Calculated properties

## beta-Ga2O3 (space group C2/m), O–Zr complex (O_i–Zr_Ga), charge +1, on the Ga site with 6 O at 1.94 to 2.07 Å and the O site with 3 Ga at 1.84 to 1.94 Å
r²SCAN results
remark: such values missed their lab check
initial-state O 1s core-level binding-energy shift relative to the perfect crystal (single atom 2.9 Å from the defect center, lower value of the 2 inequivalent sites at that distance): 0.28 eV
O 1s BE(defective) − BE(pristine), initial state only, single atom, higher-valued of 2 kinds of site at 2.9 Å from the defect centre: 0.59 eV
initial-state ΔBE(O 1s) vs. defect-free crystal (single atom at r = 3.1 Å from defect center): 0.40 eV
initial-state O 1s core-level binding-energy shift relative to the perfect crystal (single atom 3.7 Å from the defect center, lower value of the 2 inequivalent sites at that distance): 0.25 eV
O 1s BE(defective) − BE(pristine), initial state only, single atom, higher-valued of 2 kinds of site at 3.7 Å from the defect centre: 0.40 eV
initial-state ΔBE(O 1s) vs. defect-free crystal (single atom at r = 4.8 Å from defect center): 0.48 eV

## MgF2(110), ligand transfer F* + BCl3 → Cl* + BFCl2, which hands Cl to a top Mg atom (originally bonded to 5 F; already with 1 Cl in place of as many F), 1.58 nm² cell
ωB97M-V//r2SCAN+rVV10 results
remark: not checked against measurements
adsorption energy before reaction (negative if bound): -1.09 eV
energy change from the separated reactants to the products as adsorbed, desorption not included: -0.40 eV